Q: What does r2SCAN meta-GGA give for Ba2NbF8 in Cm?
A: The total magnetic moment per atom is 0.00 μB/atom.

Task: estimate the r²SCAN+rVV10 result for Cd2BeTe3 in Cmc21.
Answer: elastic shear modulus 20 GPa and elastic modulus 52 GPa

Task: estimate the DD-RSH-CAM result for AgMg2GaSe4 in Pmn21.
Answer: bandgap calculated with the DD-RSH-CAM functional 3.27 eV

Q: What does r²SCAN+U give for the (101) surface of CuMg2V2O8 in P21/c (remark: with the H2O split)?
A: The E_ads (H2O, metal/metalloid ion site) is -1.39 eV and the H2O adsorption energy minus NH3 adsorption energy on a metal/metalloid cation is -0.03 eV.

Q: What does r²SCAN+rVV10 give for Ag3SeF2(010) surface in P21/c?
A: The specific surface energy is 0.59 J m-2.

Q: What does r²SCANh give for the neutral platinum vacancy (V(Pt)) in Ca2Pt3Si in R-3m?
A: The net moment change per monovacancy (ΔM_vac) is 0.00 Bohr magnetons.

Task: estimate the r2SCAN meta-GGA result for Hf4MnZn3 in P4/mmm.
Answer: total magnetic moment per atom 0.00 μB/atom

Q: What does r2SCAN meta-GGA give for interstitial Cl in Al8Ge in I4/mmm?
A: The lattice volume expansion due to a single chlorine interstitial is 37.6 Å^3 and the Δμ_tot of the cell upon incorporation of a single Cl atom is 0.00 Bohr magnetons.

Task: estimate the the study of a defect (r²SCAN, against HSE06's band edges) result for phosphorus at an interstitial site (P(i)) in Mg3BN3 in P63/mmc.
Answer: mid-gap defect formation energy in the most favourable chemical-potential limit 3.39 eV and formation energy of the interstitial with the Fermi level at midgap, referenced to the pure element 2.11 eV

Task: estimate the HSE06 hybrid DFT result for Ba4Mg(CN2)4F2 in I-4.
Answer: theoretical direct gap Eg^dir 4.99 eV, theoretical SOC-corrected band gap 4.92 eV, volumetric mass density 3.78 g/cm^3 and formation energy ΔEcp relative to the most competing phases 93 meV per atom

In the lab, Ag2MoO4 (Fd-3m) shows a density of 6.179 g/cm³ (spinel (H1_1)).
Q: What does r2SCAN meta-GGA give for β-Ag2MoO4?
A: The volumetric mass density is 6.20 g/cm^3, the formation energy ΔEcp relative to the most competing phases is -24 meV per atom and the cohesive energy (E_coh) is 4.54 eV atom⁻¹.

Q: What does r2SCAN meta-GGA give for arsenic dissolved at low concentration in NbGe in P213?
A: The enthalpy of dissolution per As atom is -0.81 eV, the enthalpy of solution of As at saturation is -0.07 eV and the ΔV_rel(As) is -0.8 Å^3.